{"compound": "Si: the Si(001) surface with 1 C, 1 Ge and 1 H added, structure 8a86c4", "method": "PBEsol", "energy from the start [eV]": -4.38}
{"compound": "SiO2: α-quartz with 1 C and 3 N added, and 2 O removed, structure ca518f", "method": "r²SCAN", "energy from the start [eV]": -4.89}
{"compound": "HfO2: monoclinic HfO2 with 2 Al added, and 2 Hf and 1 O removed, structure 6f78ec", "method": "PBEsol", "energy from the start [eV]": -0.08}
{"compound": "TiN: the TiN(001) surface with 2 O and 1 H added, and 1 N removed, structure 38d566", "method": "PBEsol", "energy from the start [eV]": -0.40}